1. Ba3(CN2)2 in Immm: r2SCAN meta-GGA shortest C–N bond length 1.25 Å, shortest Ba–C bond length 2.84 Å, shortest Ba–N bond length 2.90 Å
2. Ca2MnPuO6 in R-3: r2SCAN+U shortest Mn–O bond length 1.93 Å, shortest Pu–O bond length 2.18 Å, shortest Ca–O bond length 2.34 Å
3. NaPrGeS4 in P21/m: r2SCAN meta-GGA shortest Ge–S bond length 2.17 Å, shortest Pr–S bond length 2.85 Å, shortest Na–S bond length 2.91 Å
4. La4CoSn2 in I4/mmm: r2SCAN meta-GGA shortest La–Co bond length 2.51 Å, shortest La–Sn bond length 3.28 Å